{"formula": "adsorbate-free Mo (110) facet", "case": "C atom (in CH3; bonded to 3 H, and to 3 Mo of the surface) of the adsorbed product of the step NMe2* → NMe* + CH3* (earlier: NMe2 is adsorbed alone), surface concentration Γ = 0.89 nm⁻²", "xc": "PBEsol ΔSCF on r²SCAN+rVV10 geometries", "remark": "not checked against measurements; the product may have lower forms", "core-level C 1s binding-energy shift (relative to C bonded to 3 H and N in gaseous HNMe2, after adding the adsorbate-free surface's work function) [eV]": -2.31}
{"formula": "adsorbate-free Ru (0001) facet", "case": "C atom (in C2H3O; bonded to O and C, and to Ru of the surface) of reacted MeCHO (split into C2H3O (on Ru) and H (on Ru)), surface concentration Γ = 0.99 nm⁻²", "xc": "r²SCAN ΔSCF on r²SCAN+rVV10 geometries", "remark": "not checked against measurements; other products may be lower", "core-level C 1s binding-energy shift (relative to C bonded to H, O and C in gaseous MeCHO, after adding the adsorbate-free surface's work function) [eV]": -3.82, "initial-state part of the C 1s shift (relative to C bonded to H, O and C in gaseous MeCHO, after adding the adsorbate-free surface's work function) [eV]": 0.94, "final-state (screening) part of the C 1s shift (relative to C bonded to H, O and C in gaseous MeCHO, after adding the adsorbate-free surface's work function) [eV]": -4.76}
{"formula": "clean RuAl(110) surface", "case": "C atom (in C6H18N3Sn; bonded to 3 H and N; C-N 1.47 Å) of reacted Sn(NMe2)4 (split into C6H18N3Sn (on Al and Ru) and C2H6N (on Al and Ru)), surface concentration Γ = 1.00 nm⁻²", "xc": "r²SCAN ΔSCF on r²SCAN+rVV10 geometries", "remark": "not checked against measurements; other products may be lower", "C 1s core-level shift (CLS) from C bonded to 3 H and one N in the isolated Sn(NMe2)4 molecule, aligned to the vacuum level by adding the adsorbate-free slab's work function [eV]": -1.05, "ΔE_B(C 1s), initial-state part (vs. C bound to 3 H and N in gas-phase Sn(NMe2)4, adsorbate-free surface WF added) [eV]": 1.50, "final-state (screening) part of the C 1s shift (relative to C bonded to 3 H and N in gaseous Sn(NMe2)4, after adding the adsorbate-free surface's work function) [eV]": -2.55}
{"formula": "Si(100)-(2×1), with one Cl on each dimer atom", "case": "C atom (in C2H5; bonded to 2 H and C, and to Si of the surface) of reacted AlEt3 (split into C4H10AlCl (with Cl from the slab, with no bond to the surface) and C2H5 (on Si)), coverage 0.85 per nm²", "xc": "HSE06 ΔSCF on r²SCAN+rVV10 geometries", "remark": "not checked against measurements; other products may be lower", "C 1s binding energy shift relative to C bonded to 2 H, C and Al in gas-phase triethylaluminum [eV]": -0.37}
{"formula": "OH-terminated amorphous HfO2 (6.7 OH nm⁻²)", "case": "C atom (bonded to 3 H and C) of intact adsorbed butanal, surface concentration Γ = 0.84 nm⁻²", "xc": "HSE06 ΔSCF on r²SCAN+rVV10 geometries", "remark": "not checked against measurements; one small patch, and a learned potential made the glass; a bond of the surface opens", "core-level C 1s binding-energy shift (relative to C bonded to 3 H and C in gaseous butanal) [eV]": -1.12}
{"formula": "dried amorphous SiO2, with strained, exposed Si and 1.4 free OH per nm²", "case": "C atom (bonded to 3 H and C; one of 4 alike) of intact adsorbed SiH3(NiPr2), coverage 0.69 per nm²", "xc": "r²SCAN ΔSCF on r²SCAN+rVV10 geometries", "remark": "not checked against measurements; one small patch, and a learned potential made the glass; the surface is metastable, as it has a lower form; at best metastable, as a reacted form is lower", "C 1s BE shift (reference: C attached to C and 3 H in SiH3(NiPr2) vapor) [eV]": 0.22, "initial-state contribution to the C 1s core-level shift relative to C bonded to 3 H and C in gas-phase SiH3(NiPr2) [eV]": 1.03, "C 1s BE shift due to final-state effects (ref. C bound to 3 H and C in SiH3(NiPr2) vapour) [eV]": -0.81}
{"formula": "4H-silicon carbide", "case": "C vacancy defect next to a Ge substitutional on Si (VC–GeSi), 4H polytype, charge +2, on the C site with 4 Si at 1.89 Å and the Si site with 4 C at 1.89 to 1.90 Å, atom: C with 3 Si at 1.87 to 1.91 Å and 1 Ge at 1.95 Å, 2.0 Å from the defect", "xc": "HSE06 ΔSCF on r²SCAN geometries", "remark": "such values missed their lab check", "ΔE_B(C 1s) relative to the same site in the perfect lattice [eV]": 0.87, "C 1s core-level binding energy shift relative to the average over C sites in the perfect crystal [eV]": 0.90}
{"formula": "bare alpha-Al2O3 (0001)", "case": "C atom (in C2H5; bonded to 3 H and C) of reacted ZnEt2 (split into C2H5Zn (on O) and C2H5 (on Al)), surface concentration Γ = 0.73 nm⁻²", "xc": "PBEsol ΔSCF on r²SCAN+rVV10 geometries", "remark": "not checked against measurements; other products may be lower", "core-level C 1s binding-energy shift (relative to C bonded to 3 H and C in gaseous ZnEt2) [eV]": -1.42}
{"formula": "hydroxylated monoclinic ZrO2(-111) surface (4.5 bridging OH/nm²)", "case": "C atom (in C3H9Si; bonded to 3 H and Si; one of 3 alike) of reacted SiMe3Cl (split into C3H9Si (on O) and Cl (on Zr)), surface concentration Γ = 0.75 nm⁻²", "xc": "HSE06 ΔSCF on r²SCAN+rVV10 geometries", "remark": "not checked against measurements; other products may be lower", "C 1s XPS chemical shift vs. C bonded to 3 H and one Si in gas-phase TMCS [eV]": -1.01}
{"formula": "bare amorphous InGaZnO4", "case": "C atom (bonded to 3 H and C; C-C 1.52 Å) of intact adsorbed SiH3(NiPr2), coverage 0.86 per nm²", "xc": "r²SCAN ΔSCF on r²SCAN+rVV10 geometries", "remark": "not checked against measurements; one small patch, and a learned potential made the glass; partly dissociated, with a bond stretched by over 18%; at best metastable, as a reacted form is lower; a bond of the surface opens", "C 1s BE shift (reference: C attached to C and 3 H in SiH3(NiPr2) vapor) [eV]": 0.85, "initial-state contribution to the C 1s core-level shift relative to C bonded to 3 H and C in gas-phase SiH3(NiPr2) [eV]": 1.96, "C 1s BE shift due to final-state effects (ref. C bound to 3 H and C in SiH3(NiPr2) vapour) [eV]": -1.11}
{"formula": "ordered Hf0.5Zr0.5O2", "sg": "Pc", "case": "C substitutional on O next to an Al substitutional on Hf (CO–AlHf), polar orthorhombic phase, Hf and Zr in alternate (001) planes, charge +3, on the O site with 2 Hf at 2.04 to 2.13 Å and 1 Zr at 2.17 Å, atom: C with 2 O at 1.29 to 1.31 Å and 1 Al at 1.96 Å, part of the defect", "xc": "PBEsol ΔSCF on r²SCAN geometries", "remark": "such values missed their lab check; less sure, as charge may have moved towards the hole", "C 1s core-level shift with respect to C_O in the -2 charge state [eV]": 7.86}
{"formula": "bare Ge(100), with buckled dimers (p(2×2))", "case": "C atom (bonded to H and 2 O) of intact adsorbed HCOOH, coverage 0.78 per nm²", "xc": "HSE06 ΔSCF on r²SCAN+rVV10 geometries", "remark": "not checked against measurements; less sure, as electrons probably drifted into a level that the hole pulls down", "C 1s core-level shift relative to C bonded to H and 2 O in gas-phase HCOOH [eV]": -2.31}
{"formula": "bare NiSi(010), in the setting Pnma, whose b is the shortest axis", "case": "C atom (bonded to H and 2 C, and to Ni of the surface; one of 2 alike) of intact adsorbed pyridine, coverage 0.89 per nm²", "xc": "PBEsol ΔSCF on r²SCAN+rVV10 geometries", "remark": "not checked against measurements; the thin slab distorts; the surface is metastable, as it has a lower form", "core-level C 1s binding-energy shift (relative to C bonded to H and 2 C in gaseous pyridine, 1.39 and 1.39 Å from its heavy neighbours, after adding the adsorbate-free surface's work function) [eV]": -1.75}
{"formula": "clean NiAl(110) surface", "case": "C atom (bonded to H, O and 2 C) of intact adsorbed iPrOH, surface concentration Γ = 1.08 nm⁻²", "xc": "r²SCAN ΔSCF on r²SCAN+rVV10 geometries", "remark": "not checked against measurements; the hole is probably overscreened in this small cell", "core-level C 1s binding-energy shift (relative to C bonded to H, O and 2 C in gaseous iPrOH, after adding the adsorbate-free surface's work function) [eV]": -0.49, "final-state (screening) part of the C 1s shift (relative to C bonded to H, O and 2 C in gaseous iPrOH, after adding the adsorbate-free surface's work function) [eV]": -2.22}
{"formula": "amorphous Si3N4 with 4.3 NH2 and 4.3 NH per nm²", "case": "C atom (bonded to 2 H, C and Al; one of 3 alike) of intact adsorbed AlEt3, coverage 0.86 per nm²", "xc": "HSE06 ΔSCF on r²SCAN+rVV10 geometries", "remark": "not checked against measurements; one small patch, and a learned potential made the glass; the surface is metastable, as it has a lower form", "C 1s binding energy shift relative to C bonded to 2 H, C and Al in gas-phase triethylaluminum [eV]": -2.49}
{"formula": "bare AlN(10-10)", "case": "C atom (in C4H12NSi; bonded to 3 H and Si; one of 2 alike) of reacted SiMe3(NMe2) (split into C4H12NSi (on Al and N) and CH3 (on Al)), coverage 1.08 per nm²", "xc": "HSE06 ΔSCF on r²SCAN+rVV10 geometries", "remark": "not checked against measurements; other products may be lower", "binding-energy offset of the C 1s XPS peak from that of C bonded to 3 H and one Si in gas-phase N-(trimethylsilyl)dimethylamine [eV]": -0.46}